ZrNbCGe (P-3m1) by DFT-PBEsol → resistivity ρ at 300 K 23.8 μΩ-cm
Ta2WCN2 (Cm) by DFT-PBEsol (remark: doubtful) → resistivity ρ at 300 K 21.3 μΩ-cm
Sc2CuAl3 (Cm) by DFT-r2SCAN → resistivity ρ at 300 K 34.6 μΩ-cm
Zr2CAs (R3m) by DFT-PBEsol → resistivity ρ at 300 K 56.3 μΩ-cm
ScTiAl6 (P-6m2) by DFT-r2SCAN → resistivity ρ at 300 K 21.6 μΩ-cm
TiMoN2 (P-6), on the lattice of ZrMoN2 by DFT-PBEsol (remark: doubtful) → resistivity ρ at 300 K 44.5 μΩ-cm
ZnHf2 (I4/mmm) by DFT-PBEsol → resistivity ρ at 300 K 32.0 μΩ-cm
Cu7Au (Fm-3m) by DFT-r2SCAN → resistivity ρ at 300 K 2.8 μΩ-cm
AgCuYCa (F-43m), on the lattice of CaYAuAg by DFT-r2SCAN → resistivity ρ at 300 K 19.2 μΩ-cm
Ta4SiC2As (P-6m2) by DFT-PBEsol → resistivity ρ at 300 K 19.2 μΩ-cm
NbTaHfSi6 (P2) by DFT-r2SCAN → resistivity ρ at 300 K 15.6 μΩ-cm
Cu4PtLa (P-6m2) by DFT-r2SCAN → resistivity ρ at 300 K 19.7 μΩ-cm
NbW2Si6 (Fmmm) by DFT-PBEsol → resistivity ρ at 300 K 17.0 μΩ-cm
Au7Rh (Fm-3m), on the lattice of Ir7Rh by DFT-PBEsol → resistivity ρ at 300 K 4.0 μΩ-cm
Ti3AgN2 (P63/mmc) by DFT-r2SCAN → resistivity ρ at 300 K 47.9 μΩ-cm
GaAuZr2 (I4/mmm) by DFT-r2SCAN → resistivity ρ at 300 K 35.1 μΩ-cm
Ta2GaC MAX phase (P63/mmc) by DFT-r2SCAN → resistivity ρ at 300 K 19.6 μΩ-cm
SnZrYC (P-3m1) by DFT-PBEsol (remark: doubtful) → resistivity ρ at 300 K 33.8 μΩ-cm
WNb (Cmmm) by DFT-PBEsol → resistivity ρ at 300 K 4.4 μΩ-cm
InAgPtMg (F-43m), on the lattice of MgPtCuIn by DFT-PBEsol (remark: doubtful: two programs disagree under PBEsol) → resistivity ρ at 300 K 5.7 μΩ-cm
ZnAl (Cm), on the lattice of AlCu by DFT-PBEsol → resistivity ρ at 300 K 4.5 μΩ-cm
Cu3Pt2Mo3 (P-4m2) by DFT-r2SCAN → resistivity ρ at 300 K 33.9 μΩ-cm
Ru5Ti (P-62m) by DFT-PBEsol → resistivity ρ at 300 K 51.2 μΩ-cm
ZrTa2C3 (P4/nmm) by DFT-r2SCAN (remark: doubtful) → resistivity ρ at 300 K 33.7 μΩ-cm